First-principles data

At the r²SCAN level, a single interstitial Cu atom in a-Ni50Zr50 (seeded in the largest open-volume sites and relaxed, site-averaged) (remark: not checked against measurements; a learned potential made the glass) shows a solution energy (against bulk Cu) of 0.15 eV and a solution energy at the easiest hop's saddle (against bulk Cu) of 0.87 eV.
At the ωB97M-V/SMD//B3LYP-D4 with no outer waters level, the reaction [VO(OH)3] + C3H4O4 ⇌ [VO(C3H2O4)(OH)(H2O)2] in aqueous solution (ligand, in any protonation state: malonate) (remark: not checked against measurements, and ωB97M-V/SMD's mean absolute error on binding constants is 8.1 log units) shows a log10 of the equilibrium constant at 25 °C of -4.7 and a standard Gibbs energy of reaction at 25 °C of 27.0 kJ/mol.